Simulation summary

The (41-50) facet of La3AsSe3 (R3c) was studied in r2SCAN+rVV10, where its specific surface energy equals 0.95 J/m².
The (011) facet of Sn9Cd11Li18SbHS39 (P1) was studied in DFT-r2SCAN (remark: perhaps lowered by a distortion), where its specific surface energy equals 0.38 J/m².
The (100) facet of silver(I) nitrate (Pbca) was studied in r2SCAN+rVV10, where its specific surface energy equals 0.35 J/m².
The (101) facet of Ni2NaGe2 (I-42m) (without spin polarization) was studied in DFT-r2SCAN (remark: perhaps lowered by a distortion), where its specific surface energy equals 0.94 J/m².
Within DFT-r2SCAN, the (20-21) facet of Ca2Li3PN4 (P-3m1) is found to have a specific surface energy of 0.61 J/m².
The (10-14) surface of Zr2W3Re (R-3m) was studied in DFT-r2SCAN, where its specific surface energy equals 3.20 J/m².
Within DFT-r2SCAN, the (111) facet of AlCu3SiSe5 (Cc) is found to have a specific surface energy of 0.29 J/m².
The (210) facet of GaBeB3O7 (C2221) was studied in DFT-r2SCAN, where its specific surface energy equals 1.38 J/m².
The (110) facet of BeMgSe2 (I-42d) was studied in DFT-r2SCAN, where its specific surface energy equals 0.51 J/m².
Within DFT-r2SCAN, the (310) facet of TaZr3N2 (Cmcm) is found to have a specific surface energy of 2.19 J/m².
Within r2SCAN+rVV10, the (21-30) facet of actinium tribromide (P63/m) is found to have a specific surface energy of 0.28 J/m².
Within DFT-r2SCAN, the (101) surface of PbLa2ZrO7 (Imma) (remark: may be polar) is found to have a specific surface energy of 1.05 J/m².
Within DFT-r2SCAN, the (001) surface of CdGa7Al7PbAs16 (C2) (remark: may be polar) is found to have a specific surface energy of 0.74 J/m².
The (01-12) surface of rhombohedral GeSe (R3m) was studied in r2SCAN+rVV10, where its specific surface energy equals 0.35 J/m².
Within DFT-r2SCAN, the (114) facet of ReCaO4 (I41/a) is found to have a specific surface energy of 0.72 J/m².
Within DFT-r2SCAN, the (112) facet of Pt8Pd4Th (I4/mmm) is found to have a specific surface energy of 1.47 J/m².
Within r2SCAN+rVV10, the (0001) facet of Sn3Ca4Te7 (R-3m) (remark: may be polar) is found to have a specific surface energy of 0.99 J/m².
Within r2SCAN+rVV10, the (12-31) surface of Pr3RhTe4 (P32) is found to have a specific surface energy of 0.83 J/m².
The (110) facet of Rh2Si3Te3 (Pc) was studied in r2SCAN+rVV10, where its specific surface energy equals 0.87 J/m².
Within DFT-r2SCAN, the (100) facet of SnAl2O4 (Ama2) is found to have a specific surface energy of 0.95 J/m².
The (0001) facet of ZrIn2Se2 (P-3m1) was studied in r2SCAN+rVV10, where its specific surface energy equals 0.34 J/m².
Within DFT-r2SCAN, the (40-1) surface of Zr3Ta8C7 (C2/m) is found to have a specific surface energy of 2.51 J/m².
Within DFT-r2SCAN, the (201) surface of HfZrO4 (Pban) is found to have a specific surface energy of 1.55 J/m².
The (210) surface of LaPt4Hg (F-43m) was studied in DFT (LDA), where its specific surface energy equals 1.84 J/m².